Q: What does r2SCAN+rVV10 give for Rb2AcUTe4 (space group P2/m)?
A: The net magnetization is 0.38 μB/atom.

Task: estimate the r2SCAN result for HfMn11B (space group P1).
Answer: net magnetization 0.26 μB/atom

Q: What does r2SCAN give for Cs2ReClF5 (space group I4mm)?
A: The net magnetization is 0.00 μB/atom.

Task: estimate the r2SCAN result for Sc2CrHfS6 (space group R3).
Answer: net magnetization 0.00 μB/atom